Calculated properties

Formula & Space group & Functional & Result \\
\hline
Ba3MgNb2O9 & P-3m1 & r2SCAN shifted to the HSE06 gap & n(E ⊥ c) at 589 nm 2.16; nc(589 nm) 2.13 \\
C₉H₁₃CuIN₉S₃ & P1̄, #2 & r2SCAN+rVV10 shifted to the HSE06 gap & refractive index at 589 nm for light polarized at 30° to a 1.89; refractive index n for 589 nm light polarised at 33° to the c axis 2.01; index of refraction at 23° to the b-axis for a wavelength of 589 nm 2.09 \\